{"formula": "ordered Mg₀.₅Cd₀.₅S", "sg": "No. 115", "case": "constrained to the MgCdSe₂ lattice", "xc": "SevenNet-0 (machine-learned potential)", "G_VRH [GPa]": 19.57, "polycrystalline Young's modulus (Hill) [GPa]": 47.30, "stiffness matrix element C11 [GPa]": 58.38, "stiffness matrix element C12 [GPa]": 7.33, "stiffness matrix element C13 [GPa]": 18.26, "stiffness matrix element C33 [GPa]": 39.91}
{"formula": "C₂H₆Cl₂STe", "sg": "No. 4", "xc": "GLLB-SC", "computed Eg [eV]": 4.0}
{"formula": "In1 Sb2 Sn1", "sg": "No. 123", "xc": "HSE06 hybrid DFT", "remark": "without LO-TO splitting", "highest phonon wavenumber at q = 0 (without LO–TO splitting) [1/cm]": 123}
{"formula": "tetragonal zircon BiVO₄", "case": "uniaxially strained by +1.5% along [001]", "xc": "PET-OMAD-S+D3(BJ) (machine-learned potential)", "elastic strain energy [meV/atom]": 2.105, "uniaxial stress σ (positive in tension) [GPa]": 3.137}
{"formula": "sodium silver bismuth sulfide (Na₂AgBiS₄)", "sg": "No. 3", "xc": "GAM", "remark": "doubtful: it includes the strain energy of another functional's geometry", "configurational energy (I-4 ordering taken as zero) [meV/atom]": 48.88}
{"formula": "AuCu3-type PuAl₃", "xc": "mBEEF", "V/N [Å³ per atom]": 18}
{"formula": "europium copper silicide (EuCu₂Si₂)", "sg": "No. 139", "case": "at p = 16 GPa", "xc": "DFT (PBEsol)", "net magnetization [μ_B/atom]": 1.3}
{"formula": "SiH4", "sg": "I-43m", "xc": "PET-OMat-S+D3(BJ) (machine-learned potential)", "G_VRH [GPa]": 3.12, "polycrystalline Young's modulus (Hill) [GPa]": 8.30, "stiffness matrix element C11 [GPa]": 8.50, "stiffness matrix element C12 [GPa]": 7.80, "stiffness matrix element C44 [GPa]": 8.80, "ν (Hill average)": 0.328}
{"formula": "Sb1 Si1 Te2 Ti2", "sg": "No. 115", "xc": "HSE06+D3(BJ)", "computed Eg [eV]": 0.0}
{"formula": "Ta₅Hf₂ intermetallic", "sg": "No. 139", "xc": "r2SCAN meta-GGA", "crystallographic density Dx [g/cc]": 15.53, "average nearest-neighbor distance ⟨dNN⟩ [Å]": 2.876, "lattice parameter a [Å]": 3.338, "unit-cell parameter c [Å]": 24.22, "mean Hf-site bond distance (CN = 8) [Å]": 3.064}
{"formula": "As1 Ga3 In3 Sb5", "sg": "No. 6", "xc": "PET-MAD-S 1.6 (machine-learned potential)", "Debye temperature from elastic constants [K]": 193.5}
{"formula": "B19 Mg₀.₅Cd₀.₅", "xc": "MACE-MPA-0 (machine-learned potential)", "formation enthalpy [eV atom⁻¹]": -0.1, "experiment": "formation enthalpy -16 kJ/mol for MgCd (B19)"}
{"formula": "TiAu₂ intermetallic", "sg": "No. 139", "xc": "TM", "mean density of states in a window of roughly ±0.2 eV centred on EF [states/eV per atom]": 0.503, "average vF [10⁵ m/s]": 2.678, "spin polarization around the Fermi energy [%]": 42.04, "largest local magnetic moment (spin contribution) [Bohr magnetons]": 0.317}
{"formula": "Ag2 Si1 Te3", "sg": "No. 44", "xc": "r2SCAN meta-GGA", "lattice parameter a [Å]": 4.365, "unit-cell parameter b [Å]": 13.08, "unit-cell parameter c [Å]": 6.403, "crystallographic density Dx [g/cc]": 5.694, "average nearest-neighbor distance ⟨dNN⟩ [Å]": 2.611, "d_min(Te–first shell) [Å]": 2.496}
{"formula": "BaRhPb₃ intermetallic", "sg": "No. 107", "xc": "DFT-LDA", "mean density of states in a window of roughly ±0.2 eV centred on EF [states/eV per atom]": 0.457}
{"formula": "Pd₃InSn₂ intermetallic", "sg": "No. 191", "case": "P6/mmm configuration, 30% heteroatomic pairs", "xc": "revTPSS", "remark": "doubtful: it includes the strain energy of another functional's geometry", "ΔE relative to the P6/mmm ordered structure (60% unlike pairs) [meV/atom]": 23.06}
{"formula": "cubic BaNbO₃", "xc": "vdW-DF-C09", "mean density of states in a window of roughly ±0.2 eV centred on EF [states/eV per atom]": 0.243}
{"formula": "ordered Mg₀.₂₅Cd₀.₅Zn₀.₂₅Te", "sg": "No. 160", "case": "R3m configuration, 10% heteroatomic pairs", "xc": "PET-OMat-S (machine-learned potential)", "V/N [Å³ per atom]": 34}
{"formula": "ordered ZnSe₀.₁₂₅Te₀.₈₇₅", "sg": "No. 25", "xc": "r2SCAN+D4+SOC", "formation enthalpy [eV atom⁻¹]": -0.6}
{"formula": "As1 O1 Se1", "sg": "No. 139", "xc": "mBEEF", "V/N [Å³ per atom]": 16}
{"formula": "barium cobalt oxide (BaCoO₂)", "sg": "No. 67", "case": "(010)-plane biaxial strain: +0.75%", "xc": "SevenNet-0 (machine-learned potential)", "elastic strain energy [meV/atom]": 0.933, "average in-plane stress (tensile positive) [GPa]": 1.258}
{"formula": "CrNi2Al3", "sg": "P4/mmm", "case": "-2% biaxial strain in the (001) plane", "xc": "DFT (PBEsol)", "remark": "not the ground state", "mean density of states in a window of roughly ±0.4 eV centred on EF [states/eV per atom]": 0.645, "largest local magnetic moment (spin contribution) [Bohr magnetons]": 1.572, "elastic strain energy [meV/atom]": 2.963, "average in-plane stress (tensile positive) [GPa]": -2.155}
{"formula": "CoPb2", "sg": "Fddd", "case": "on the lattice of CoIn2", "xc": "DFT (PBEsol)", "mean density of states in a window of roughly ±0.4 eV centred on EF [states/eV per atom]": 0.700}
{"formula": "ruthenium palladium platinum germanide (RuPdPt₆Ge₄)", "sg": "No. 6", "xc": "SevenNet-0 (machine-learned potential)", "formation enthalpy [eV atom⁻¹]": -0.4}
{"formula": "strontium tungsten arsenide (SrWAs₃)", "sg": "No. 12", "xc": "HSE06 hybrid DFT", "computed Eg [eV]": 0.0}
{"formula": "Ag1 Al1 Si1 Te4", "sg": "No. 82", "case": "under uniaxial strain of +2.4% in the [001] direction, other dimensions fixed", "xc": "DFT (PBEsol)", "electron effective mass m* [m_0]": 0.41}
{"formula": "barium thallium niobium oxide (Ba₂TlNbO₆)", "sg": "No. 87", "xc": "MACE-MPA-0 (machine-learned potential)", "remark": "without LO-TO splitting", "highest phonon wavenumber at q = 0 (without LO–TO splitting) [1/cm]": 689}
{"formula": "Cl4 Cs2 O2 U1", "sg": "No. 12", "case": "+4.5% biaxial strain in (010), no Poisson relaxation", "xc": "HSE06 hybrid DFT", "computed Eg [eV]": 4.3}
{"formula": "ordered In₀.₈₇₅Al₀.₁₂₅As", "sg": "No. 25", "case": "constrained to the In₇AlSb₈ lattice", "xc": "DFT (PBEsol)", "remark": "doubtful: a control may not isolate what it is meant to, or may not be quite as described", "mean density of states in a window of roughly ±0.4 eV centred on EF [states/eV per atom]": 0.425}
{"formula": "V₃Ag intermetallic", "sg": "No. 221", "xc": "PET-MAD-S 1.6 (machine-learned potential)", "V/N [Å³ per atom]": 14}
{"formula": "ordered In₀.₃₇₅Ga₀.₆₂₅As₀.₈₇₅Sb₀.₁₂₅", "sg": "No. 6", "xc": "LAK", "optical reflectivity at a wavelength of 589 nm [%]": 35.36, "optical constant n at 589 nm": 3.858, "optical constant n at 193 nm": 1.318, "imaginary refractive index (193 nm)": 2.519}
{"formula": "iron iridium nitride (Fe₃IrN)", "sg": "No. 221", "xc": "r2SCAN meta-GGA", "remark": "doubtful", "formation enthalpy [eV atom⁻¹]": -0.1}